At the HSE level, SrSiF6 [R-3m] shows a strongest Raman line above 50 cm⁻¹ in HSE06 of 679 cm⁻¹, a scattering efficiency of the strongest Raman line above 50 cm⁻¹ in HSE06 of 16.1 10⁻⁹ per cm and steradian, a scattering efficiency of all the Raman lines above 50 cm⁻¹, longitudinal ones aside, in HSE06 of 30.7 10⁻⁹ per cm and steradian, a share of the strongest Raman line in the spectrum's area, in HSE06 of 52 % and a highest vibration at Γ, without the longitudinal shift, in HSE06 of 731 cm⁻¹.
According to HSE, BaSi(PO4)2 [C2/m] (remark: with a line 80% as strong at 1092 cm⁻¹) has a strongest Raman line above 50 cm⁻¹ in HSE06 of 400 cm⁻¹.